We ran r2SCAN ΔSCF on r2SCAN+rVV10 geometries on a C atom (in C4H13AlNO; bonded to 2 H, N and C) of the adsorbed product of the step O-AlH2(NEtMe2)* + H2O → O-AlH(OH)(NEtMe2)* + H2 (earlier: AlH3(NEtMe2) binds at O-H and loses H as H2) on hydroxylated (0001) surface of α-Al2O3 with a bridging OH density of 15.3 nm⁻² (adsorption density 0.73 nm⁻²) (remark: not checked against measurements; the product may have lower forms) and found that its core-level C 1s binding-energy shift (relative to C bonded to 2 H, N and C in gaseous AlH3(NEtMe2)) is -2.02 eV, its initial-state part of the C 1s shift (relative to C bonded to 2 H, N and C in gaseous AlH3(NEtMe2)) is -1.14 eV and its final-state (screening) part of the C 1s shift (relative to C bonded to 2 H, N and C in gaseous AlH3(NEtMe2)) is -0.88 eV.

When gaseous Zn(EtCp)2 (name: bis(ethylcyclopentadienyl)zinc) is calculated with G0W0@ωB97X-D3(BJ)//ωB97X-D3(BJ) (remark: not checked against measurements), the electron binding energy of occupied level 14, numbered downward from the highest with degenerate levels taken together is 15.2 eV, the electron binding energy of occupied level 15, numbered downward from the highest with degenerate levels taken together is 15.3 eV, the electron binding energy of occupied level 16, numbered downward from the highest with degenerate levels taken together is 16.0 eV, the electron binding energy of occupied level 17, numbered downward from the highest with degenerate levels taken together is 16.1 eV, the electron binding energy of occupied level 18, numbered downward from the highest with degenerate levels taken together is 16.3 eV and the electron binding energy of occupied level 19, numbered downward from the highest with degenerate levels taken together is 16.4 eV.

We ran PBEsol on HSE06 geometries on the (Si_As–Si_As) defect complex in zincblende gallium monoarsenide (F-43m, no. 216) (charge -1, spin 1/2, about C2v symmetry, nucleus: Ga with 1 Si at 2.41 Å and 3 As at 2.46 to 2.49 Å, 2.41 Å from the atom with the most spin, mean of 2 alike) (remark: probably depends on the cell's size; the isotropic part lacks core polarization) and found that its A_iso(⁶⁹Ga) is 50.5 MHz and its ⁶⁹Ga anisotropic hyperfine parameter b (A∥ = a + 2b) is 10.2 MHz.

When a surface O atom (bonded to In, and to Si of the adsorbate; accepting an H bond from O; 0.6 Å above the adsorbate-free surface's top heavy atom) beside reacted SiMe3Cl (split into C3H9Si (on O) and Cl (on In)) on OH-terminated bixbyite In2O3(111) with a bridging OH density of 3.4 nm⁻² (adsorption density 0.56 nm⁻²) is calculated with PBEsol ΔSCF on r2SCAN+rVV10 geometries (remark: its lab check passed, but had no case like this; other products may be lower), the O 1s core-level binding energy (CLBE, from the surface's pre-adsorption vacuum level, aligned to one measured peak) is 534.26 eV and the oxygen 1s core-electron binding energy shift (ΔCEBE) from the same level in the substrate is 0.21 eV.

When the (Si_Hf–W_Hf) defect complex in m-hafnium(IV) oxide (total magnetic moment 1 μB for q = -1 and 2 μB for q = -2, metastable configuration at q = -1) is calculated with r²SCAN (remark: may be a broken-symmetry spin state; the carrier changes its orbital on the way; the host also self-traps holes; such barriers missed their lab check, and real ones can be far lower), the hole capture barrier from Marcus theory (initial charge state -2) is 2.12 eV.

When the reaction O-Si(OEt)3* + O3 → O-Si(OEt)2(OCHMe-OOOH)* (oxidant's insertion; following O-H* + Si(OEt)4 → O-Si(OEt)3* + EtOH; the grafted Si is bonded to one O of the surface) on α-cristobalite SiO2(101) terminated by 4.9 non-geminal single silanol groups per nm² (1.63 nm² slab cell) is calculated with r2SCAN+rVV10, the transition-state interatomic distance of the C–O bond made in the reaction is 3.80 Å, the transition-state interatomic distance of the H–O bond made in the reaction is 1.29 Å, the TS bond length of the C–H bond that is cleaved is 1.28 Å and the ν_i(TS), lower bound is 1011 1/cm.

We ran binary-encounter-Bethe (BEB) theory on Hartree-Fock orbitals with an ωB97M-V threshold on gaseous TeO2F2 (name: difluorodioxotellurium) (remark: this method missed its lab check) and found that its maximum total electron-impact ionization cross section is 7.32 Å².

When Ru/Pt(100), single adatom at a close-packed step is calculated with transition-state theory on r2SCAN+rVV10 (remark: this method missed its lab check on barriers), the Γ_edge per path for hops along the step foot at 25 °C is 0.043 s⁻¹, the Γ_edge per path for hops along the step foot at 100 °C is 29 s⁻¹, the Γ_edge per path for hops along the step foot at 250 °C is 48000 s⁻¹ and the Γ_edge per path for hops along the step foot at 400 °C is 2.9e+06 s⁻¹.

When the (Ge_Ga–Zn_Ga) defect complex in monoclinic gallium sesquioxide (charge +1, spin 1/2, on the Ga site with 4 O at a mean 1.84 Å and the Ga site with 4 O at a mean 1.84 Å, about C1 symmetry, nucleus: Ga with 4 O at 1.81 to 1.91 Å, 1.91 Å from the atom with the most spin) is calculated with PBEsol on HSE06 geometries (remark: the isotropic part lacks core polarization), the A_iso(⁶⁹Ga) is -53.4 MHz and the ⁶⁹Ga anisotropic hyperfine parameter b (A∥ = a + 2b) is -1.16 MHz.

We ran ωB97M-V/SMD//B3LYP-D4 on the intermediate in the aqueous cleavage of the Si-O bond of Si(CH3)2(OH)-OSi(OH)3 (a cluster model of a low-k organosilicate) by HF with HCl (3 further explicit waters, etchant at 1 mol/L, its parts already together, associative path; at this point: adduct) and found that its Si–O(leaving group) Wiberg bond index is 0.70, its IAO partial charge of the central Si is 1.71 e, its net atomic charge of the leaving O from IAO population analysis is -1.00 e and its new-bond Si–F Wiberg index is 0.42.

When zinc blende AlN with Ga on 12.5% of the cation sites and La on 12.5% of the cation sites (stress-free, one quasi-random Al36Ga6La6N48 cell) is calculated with r2SCAN+rVV10, the effective coordination number around N is 3.6 and the average first-shell bond length of N is 1.921 Å.

We ran B3LYP-D4/C-PCM on the splitting in aqueous solution, by the F⁻ anion with the NH4⁺ cation, of the Si–N bond in the Si(NH2)(OH)2-N(SiH3)2 cluster used to model silicon nitride (associative route in 1 M pre-associated etchant with 3 extra explicit solvent waters) (remark: this method missed its lab check; ωB97M-V's Si-N barriers are far below those from measured etch rates) and found that its increase in Gibbs energy at 25 °C across the pair of points setting the barrier in ωB97M-V is 52.4 kJ/mol.

When a surface Ti atom (bonded to 6 O; 1.5 Å below the adsorbate-free surface's top heavy atom) beside intact adsorbed trisilylamine on hydroxylated anatase TiO2(001), with 4.7 terminal OH per nm² (coverage 0.78 per nm²) is calculated with PBEsol ΔSCF on r2SCAN+rVV10 geometries (remark: its lab check passed, but had no case like this; the real surface's full reconstruction is left out; less sure, as electrons probably drifted into a level that the hole pulls down; less sure for a transition metal in a compound), the titanium 2p3/2 core-electron binding energy shift (ΔCEBE) from the same level in the substrate is -0.17 eV.

When the (Be_B–Si_B) defect complex in h-boron nitride (at the measured lattice, charge +1, spin 1/2, about C1 symmetry, nucleus: Si with 4 N at 1.63 to 1.99 Å, part of the defect, 4.06 Å from the atom with the most spin) is calculated with r2SCAN on HSE06 geometries, the integrated spin magnetization in the atom's Voronoi volume is 0.000 electrons.

When a Zn atom (with a share of the trapped electrons; neighbours O at 2.03, 2.14, 2.21 and 2.49 Å; nearest metal Zn at 2.58 Å; 1.62 Å from the defect) at an O vacancy (charge 0; the missing O was bonded to 3 Zn; nearest metals Zn at 1.6 Å, Zn at 1.7 Å, Zn at 2.1 Å, Zn at 3.0 Å and Zn at 3.0 Å) in amorphous In-Ga-Zn-O (In:Ga:Zn = 1:1:4) is calculated with r²SCAN (remark: not checked against measurements; a learned potential made the glass; with the core hole its sign may differ), the initial-state Zn 1s core-level binding energy shift relative to the Zn average in the defect-free film is 0.53 eV and the Zn 1s BE shift (initial state only, same atom, defective minus pristine) is 0.85 eV.

We ran r2SCAN+rVV10 on ZrN(100) slab, initially bare, with Br surface coverage of 9.5 atoms per square nanometre (lateral cell area of 0.84 nm²) and found that its ⟨q_Bader⟩ before modification, surface Zr sites taking up 1 added Br is 1.99 e, its average Bader charge on surface Zr atoms with 1 added Br, after surface modification is 2.19 e, its average backbond length to N before the modification for surface Zr bound to 1 of the added Br (intact backbonds only) is 2.268 Å and its mean d(Zr–N) of intact back bonds, post-modification, surface Zr with 1 added Br is 2.303 Å.

We ran r²SCAN on the recoil ejection of Ga from the surface of pristine (10-10) facet of GaN (Ga knocked outward at 0° to the surface normal, starting 0.82 Å below the highest atom, 4 Ga-N bonds to the substrate, 0.99 nm² supercell at 0 K) (remark: on a coarse k-mesh that may miss the band edges) and found that its computed E_g (slab, before recoil) is 1.92 eV.

We ran optB88-vdW//rev-vdW-DF2 on the reaction Ru(dmpd)2(g) + 3 HCHO(g) → Ru(s) + 2 CH3CCH(g) + 4 C2H2(g) + 3 CO(g) + 6 H2(g) (dmpd: 2,4-dimethylpentadienyl) (remark: this method missed its lab check, putting depositions too far uphill) and found that its reaction energy (electronic) is 14.41 eV, its Gibbs free energy change at 200 °C for gaseous reactants and products each at 1 bar is 4.86 eV, its Gibbs free energy change at 300 °C for gaseous reactants and products each at 1 bar is 3.21 eV and its Gibbs free energy change at 400 °C for gaseous reactants and products each at 1 bar is 1.55 eV.

When aqueous Si-Si bond oxidation by H2O2 with added HF in the SiH2F-SiH3 cluster used to model silicon (3 extra explicit H2O, preassociated etchant at 1 mol/L, concerted oxidation) is calculated with ωB97M-V/SMD//B3LYP-D4 (remark: this method missed its lab check; the change with temperature is unreliable), the ΔG‡(80 °C, largest rise from reactants or any earlier minimum) is 85.9 kJ/mol and the log10 of the Eyring rate constant per bond (s⁻¹) at 80 °C and 1 M preassociated etchant is 0.2.

We ran PBEsol on r2SCAN geometries on Sn_Mo in a-MoN (mean across local environments, one per site) (remark: not checked against measurements; a learned potential made the glass; other atoms move most in some hops; sites were chosen for an easy hop of the host's atom) and found that its vacancy exchange barrier with a neighboring Mo vacancy is 0.61 eV.

We ran rev-vdW-DF2 on r2SCAN+rVV10 geometries on the reaction Si-H + HCl → Si-Cl + H2 of one molecule with one Si-H bond in silicon-rich a-SiN:H ([H] = 13 at.%, cell composition Si52N56H16) (bond with the minimum transition-state energy among those sampled) (remark: barely checked against measurements; the glass is a bond-switching model; probably about 0.2 eV too low, to judge by coupled cluster on molecules; the molecule may have easier ways to react) and found that its activation energy relative to the molecule's lowest-energy state next to the bond is 0.41 eV.

When Be on Si's site next to Ti on Si's site in 4H-SiC (P63mc) (in its lowest form at each charge) is calculated with r²SCAN (remark: not checked against measurements), the minimum principal component of the elastic dipole tensor, charge state -2, Fermi level at the valence band maximum (positive for expansion) is 4.4 eV, the elastic dipole P_mid (intermediate eigenvalue, positive for outward expansion of the crystal), charge -2, E_F = VBM is 7.0 eV and the P_1 in the -2 charge state for E_F = E_v (elastic dipole principal values ordered P_1 ≥ P_2 ≥ P_3, positive for dilatation of the crystal) is 7.1 eV.

We ran r2SCAN+rVV10 on a single Ag adatom at a type-A step edge (square microfacet) of Zn(0001) (remark: this method missed its lab check on metal adatoms) and found that its adatom binding energy at the foot of the step, relative to the free atom (negative if bound) is -2.863 eV.

When gaseous Mn(MeCp)(CO) (name: carbonyl(methylcyclopentadienyl)manganese) is calculated with CCSD(T)//ωB97X-D3(BJ) (remark: spin-contaminated), the IP_ad is 5.94 eV.